Computed values

Crystal; Space group; Theory; Bulk modulus B [GPa]
SnGeSTe; Cm; PBE; 28
Rb₃PtO₂; P4₂/mnm; SevenNet-0+D3(BJ) (machine-learned potential); 27